DFT (r2SCAN) predicts that PbBaO2 (Cc) has a net magnetic moment μ of 0.00 μB/atom.
DFT (r2SCAN) predicts that Al2Be3Si5C8 (P3m1) has a formation enthalpy of -0.23 eV/atom.
DFT (r2SCAN) gives BaThSe3 (Pnma) (species: Se, start: crystal) a first-stage gravimetric selenium release capacity of 13.0 %.
hybrid DFT (HSE06) gives MgSi2O11S2 (C2) a theoretical E_gap of 6.83 eV.
DFT-PBE gives Co5NaO8 (R-3m) a formation enthalpy of -1.01 eV/atom.
r²SCAN+U gives Fe2RbO4 (P6_322) a formation enthalpy of -1.52 eV/atom.
hybrid DFT (HSE06) predicts that CuLiS (P1) has a formation enthalpy of -0.87 eV/atom.
DFT (r2SCAN) predicts that CmF4 (Imma) has a V/N of 15.0 Å³ per atom.
hybrid DFT (HSE06) gives TaMg2N3 (C2/c) a theoretical minimum direct energy gap of 3.47 eV, a density of 6.15 g/cm^3 and an E_compound − E_competing phases of 6 meV/atom.
DFT (r2SCAN) gives AcPbLiO4 (P4/nmm) a formation enthalpy of -2.17 eV/atom.
DFT-PBE predicts that MnPbCs4S4 (I-4) has a density of 4.32 g/cm^3, an E_compound − E_competing phases of 99 meV/atom and a cohesive energy per atom of 3.02 eV/atom.
DFT (r2SCAN) gives Zn3S2O11Te (P1) a high-frequency dielectric constant ε_∞ (r2SCAN) of 2.81.
DFT (r2SCAN) gives Pd2BaSi2 (I4/mmm) a V/N of 21.7 Å³ per atom.
RPBE against the same mixture predicts that ordered WTe1.5Se0.5 (R3m) (compare: mixture) has an E_RPBE(compound) − E_RPBE(competing-phase mixture) of 30 meV/atom.
hybrid DFT (HSE06) predicts that KCs2P7 (Cm) has a theoretical E_gap of 2.71 eV.
DFT (r2SCAN) predicts that InAg2Gd3 (P-3m1) has a modulus of rigidity (G) of 19 GPa and an E of 53 GPa.